Calculated properties

Calculations on VRu2 in Immm (-0.8% biaxial strain in the (100) plane) with MS2 yield an electronic density of states near the Fermi level (within about 0.2 eV) of 1.290 states/eV per atom and a mean Fermi velocity ⟨vF⟩ of 3.448 10⁵ m/s.
With r2SCAN50, we obtain for Li2CdSiSe4 in I-4 a theoretical min. direct gap of 5.945 eV.
With DFT-r2SCAN, we obtain for Mg3Zn3SiO8 in C2/m, monoclinic a me* of 0.32 m₀.
With DFT-r2SCAN, we obtain for ScTaN2 in P63/mmc, hexagonal a formation energy from the elements of -1.87 eV atom⁻¹.
With evGW@r2SCAN, we obtain for LiYS2 in P4/mmm a theoretical Eg of 2.27 eV.
With DFT-r2SCAN, we obtain for Ga4NAs2Sb in I-42m a formation energy from the elements of -0.30 eV atom⁻¹.
Calculations on Ge3Si5 in R3m, rhombohedral (+1.6% axial strain in the [0001] direction) with DFT-PBEsol (remark: without LO-TO splitting) yield a top zone-centre optical mode of 483 cm-1.
Calculations on Ti4N in Cmmm, orthorhombic with DFT-r2SCAN yield a frequency of the lowest Γ-point optical mode (negative values denote imaginary frequencies) of 72.85 cm-1.
Calculations on RhPtGe in F-43m with DFT-HSE06 yield a bulk modulus of 211 GPa.
With r2SCAN+SOC, we obtain for Rb4Na2PAs in P-6m2, hexagonal an orientationally averaged effective hole mass (harmonic average) of 0.925 m₀.
Calculations on TaRuAs in F-43m, cubic with DFT-r2SCAN (remark: doubtful) yield a me* of 0.31 m₀.
Calculations on Cd2HfZn3 in P4/mmm, tetragonal (with the lattice vectors of Mg2HfZn3) with DFT-HSE06 yield a theoretical Eg of 0.00 eV.
With PET-OMAD-S (machine-learned potential), we obtain for BeRuTi2 in P4/mmm, tetragonal a bulk modulus of 161 GPa.
Calculations on AgCuZnSiTeSe3 in P1, triclinic with DFT-r2SCAN yield a formation energy from the elements of -0.39 eV atom⁻¹.
Calculations on MgIn2HfO6 in R3, rhombohedral with DFT-r2SCAN yield a formation energy from the elements of -2.60 eV atom⁻¹.
With DFT-PBEsol, we obtain for RhPdZnAl in P4mm, tetragonal (+1.5% axial strain in the [110] direction) (remark: without LO-TO splitting) a top zone-centre optical mode of 328 cm-1.
With DFT-r2SCAN, we obtain for CsYHgF6 in P312, trigonal (+1% axial strain in the [0001] direction) a frequency of the lowest Γ-point optical mode (negative values denote imaginary frequencies) of 50.25 cm-1, an average high-frequency dielectric constant of 2.079, a direction-averaged n(0) of 1.442 and a linear birefringence (e-ray index minus o-ray index) of -0.070.
Calculations on ZnRhF6 in R-3, rhombohedral (+2.4% biaxial strain parallel to (0001)) with DFT-PBEsol yield a frequency of the lowest Γ-point optical mode (negative values denote imaginary frequencies) of 116.0 cm-1.
With DFT-PBEsol, we obtain for YPdSn in P-62m, hexagonal a C33 of 125.8 GPa, a C44 of 62.33 GPa, a νH of 0.310, an aggregate compressional wave velocity VP of 4.511 km/s, a polycrystalline transverse sound velocity of 2.365 km/s and an elastic Debye temperature θD of 284.9 K.
With DFT-HSE06, we obtain for Ag2PS3 in Imm2 (remark: without LO-TO splitting) a top zone-centre optical mode of 518 cm-1.
With r2SCAN+rVV10, we obtain for Co4Al3Si in Im-3m an electronic density of states near the Fermi level (within about 0.4 eV) of 0.377 states/eV per atom, an electron spin polarization in an energy window around EF of 55.85 %, a maximum local spin moment of 0.539 μB and an alloy formation enthalpy from the Pm-3m parent compounds CoSi and CoAl of -45.32 meV per atom.
Calculations on Rb2TlI3 in Immm, orthorhombic with DFT (LDA) yield a volume per atom of 42.6 Å3/atom.
Calculations on Si4C3Ge in P-43m, cubic (at 3 GPa) with DFT-PBEsol yield an electronic density of states near the Fermi level (within about 0.2 eV) of 0.146 states/eV per atom.
With DFT-PBEsol, we obtain for Ga3Al4P6As in R3m (remark: without LO-TO splitting) a top zone-centre optical mode of 468 cm-1.